Calculated properties

r²SCAN predicts that C14 SrMg2 in P63/mmc has a minimum over directions of the r2SCAN phonon-limited resistivity ρ at 300 K of 21.73 uOhm cm, a resistivity ratio of the least conductive to the most conductive direction at the r2SCAN level of 1.15, a phonon-limited resistivity at 77 K from the Ziman formula (r2SCAN) of 3.70 uOhm cm, a temperature coefficient of resistivity (TCR) due to electron-phonon scattering at 300 K, calculated with r2SCAN of 0.36 % per K, an electron mean free time in the Drude model at 300 K of 16.9 fs and a r2SCAN plasma frequency of 3.57 eV.

r²SCAN predicts that strontium carbonate in No. 186 has a crystal density of 3.77 g/cm^3, a signed distance to the hull of all other phases (positive above) of 38 meV atom⁻¹ and a cohesive energy per atom of 6.01 eV/atom. Experiment gives SrCO3 (strontianite, Pnma) a density of 3.7 g/cm³.